First-principles data

TiCoNiCu in Pmmm, no. 47 | r²SCAN | bulk modulus B: 204 GPa
NiRu3P2 in Pmc21 | r²SCAN | CIE 1976 lightness: 78 | CIELAB a*: -1 | b* (CIELAB color): 3 | chroma in the CIE L*a*b* colour space: 3
Ba2Au7In in P-4m2 | r²SCAN | ε$_2$ at 3 eV excluding the intraband (Drude) term: 7.2 | ε$_2$ at 5 eV excluding the intraband (Drude) term: 5.6
LaRhAgSn$_2$ in P4/nmm, no. 129 | r²SCAN | DOS at E$_F$: 0.46 per eV per atom
Dy6Ni2Sn in Immm | r²SCAN | modulus of elasticity in shear: 24.9 GPa | Young's modulus E: 65.6 GPa | Poisson's ratio: 0.32 | calculated density: 8.88 g cm⁻³ | bulk modulus −V(∂P/∂V): 60.3 GPa | universal anisotropic index: 0.05
NiS$_2$O$_6$ in R3, no. 146 | r2SCAN+U+rVV10 | electron band mass: 29.00 m0
Nb4GaAlC2 in P-6m2 | r²SCAN | ⟨q$_{Bader}$⟩(Nb): 1.17 e | ⟨q$_{Bader}$⟩(Ga): -0.67 e | ⟨q$_{Bader}$⟩(Al): -0.29 e | ⟨q$_{Bader}$⟩(C): -1.85 e
ScTa$_2$Pt$_9$ in P4/mmm, no. 123 | r²SCAN | real permittivity ε′ at 633 nm: 20 | imaginary part of the dielectric function at 633 nm: 28